First-principles data

With HISS, we obtain for V₅RhZn₂ (space group P4̄m2) an electronic density of states near the Fermi level (within about 0.2 eV) of 0.554 states/eV per atom.